Computed values

## CH₃CH₂CHC(ads) → CH₃CHCHC(ads) + H(ads) on the Co(0001) surface
rev-vdW-DF2 results
remark: this method missed its lab check
activation barrier from the adsorbed reactant: 0.79 eV

## gaseous Cu(acac)Cl, acac: acetylacetonate
ωB97M-V//ωB97X-D3(BJ) results
ground-state spin multiplicity: 2